First-principles data

The complex formed by a vacant oxygen site and zinc-site silver in wurtzite ZnO [P6$_{3}$mc] (defect charge of +1) was studied in r²SCAN (remark: such values missed their lab check, which had only other elements), where its ΔE$_{B}$(Zn 2p) relative to the perfect crystal (initial state, mean of 2 atoms 2.6 Å from the defect centre) equals 1.63 eV, its Zn 2p binding energy shift relative to defect-free bulk in the initial-state approximation (single atom 2.7 Å from the defect centre) equals 1.52 eV and its Zn 2p binding energy shift relative to defect-free bulk in the initial-state approximation (single atom 3.1 Å from the defect centre) equals 0.31 eV.